Calculated properties

PBEsol on HSE06 geometries predicts that Ag on Zn's site next to F on O's site in wurtzite ZnO in P63mc (charge +1, spin 1/2, about Cs symmetry, nucleus: Zn with 4 O at 1.96 to 1.99 Å, 3.25 Å from the atom with the most spin, mean of 2 alike) has a quadrupole coupling eQVzz/h of ⁶⁷Zn of 4.43 MHz and a net spin on the atom (in its Voronoi cell) of 0.005 electrons.